Computed values

r2SCAN+rVV10 predicts that the (101) surface of YPd2Si2 in I4/mmm has a surface energy per unit area of 1.90 J/m2.

r2SCAN, against HSE06's band edges gives Co on Si's site in diamond cubic Si in Fd-3m a depth of the donor charge transition level from the CBM of 0.87 eV, an acceptor level position above Ev of 0.81 eV and a depth of the defect's deepest level from the nearer band edge of 0.33 eV.

r2SCAN gives Pt as a dilute alloying solute in Ti3NbN4 in Pm-3m an enthalpy of solution of Pt of 3.50 eV, a solution enthalpy ΔH_sol of Pt at the solid solubility limit of 4.26 eV and a ΔV_rel(Pt) of 14.5 Å^3.

r2SCAN gives the (111) surface of LiZrGa2 in P4/mmm a surface energy per unit area of 1.51 J/m2.

r2SCAN+U+rVV10 gives the (211) surface of CaMo2O4 in Fd-3m (remark: may be polar) a surface energy per unit area of 1.81 J/m2.

r2SCAN gives InTa7O19 in P-6c2 a density of 8.43 g/cm^3, an energy above the lowest-energy combination of other phases of 32 meV/atom and a crystal binding energy relative to isolated atoms of 7.11 eV per atom.

r2SCAN predicts that Gd2Zn17 in R-3m has a density of 8.00 g/cm^3, an energy above the lowest-energy combination of other phases of -19 meV/atom, a crystal binding energy relative to isolated atoms of 2.01 eV per atom and a DOS at EF of 0.22 per eV per atom.

r2SCAN+rVV10 gives K2Th2Se5 in Cmce a bulk modulus K of 42 GPa.

the Bethe-Salpeter equation (on r2SCAN's bands) predicts that MgAl2SiN4 in Pmn2_1 has a S1 exciton binding energy (BSE) of 0.245 eV, a splitting between the lowest singlet and the lowest bright exciton of 0.000 meV, an energy spacing from the lowest singlet exciton (S1) to the first nondark one of 0.000 meV, a first bright exciton's total oscillator strength of 1.03 per nm³, a lowest bright exciton oscillator strength for optimally polarised light of 3.1 per nm³ and an E(S1) − E(T1) of 31.9 meV.

r2SCAN+rVV10 predicts that LiHf4Se8 in R-3m has a density of 7.24 g/cm^3, an energy above the lowest-energy combination of other phases of 7 meV/atom, a crystal binding energy relative to isolated atoms of 5.38 eV per atom and a DOS at EF of 0.30 per eV per atom.

r2SCAN gives Rb3NaPb4 in Cmcm a shear modulus G of 6 GPa and a Young's modulus E of 16 GPa.

r2SCAN+rVV10 gives Ca2CdSe3 in Cc a mean atomic volume of 32.6 Å^3/atom.

r2SCAN+rVV10 predicts that Li2Sn2Se3 in C2/m has a net magnetization of 0.00 μB/atom.

r2SCAN gives Ra2SiS4 in Pnma a density of 5.16 g/cm^3, an energy above the lowest-energy combination of other phases of -61 meV/atom and a crystal binding energy relative to isolated atoms of 4.62 eV per atom.

PBEsol predicts that ditungsten nitride in P6_3/mmc has a shear modulus G of 140 GPa and a Young's modulus E of 374 GPa. Measurements on W2N (fcc, Fm-3m) find a Young's modulus of 388 GPa (N-deficient film, residual compressive stress 1.78 GPa).

r2SCAN gives ZrCd in P4/nmm a density of 7.75 g/cm^3, an energy above the lowest-energy combination of other phases of 12 meV/atom, a crystal binding energy relative to isolated atoms of 3.51 eV per atom and a DOS at EF of 0.70 per eV per atom.